Ga3Al5As4Sb4 (space group P3m1, trigonal), Be incorporated on the Al sublattice (site 4 of 5), 20% Be-doped | PBE+D3(BJ) | calculated gap between filled and empty levels 0.000 eV
wurtzite ZnS (space group P63mc), (10-10) surface, 9.8 Å film | HSE06@PBE | ionization energy 6.78 eV; vs experimental value: ZnS (phase not stated): ionisation energy = 7.5 eV (photothreshold)